crystal & symmetry & case & theory & average frequency-normalised phonon linewidth at 200 K (Boltzmann transport, r2SCAN) [%] & wave-like tunneling fraction of the lattice thermal conductivity at 200 K from the Boltzmann transport equation with r2SCAN [%] \\
\hline
ordered Cd$_{0.375}$Zn$_{0.625}$Br$_2$ & C2, monoclinic & temperature: 200 & Boltzmann equation in r²SCAN+rVV10 & 2.57 & 38.71 \\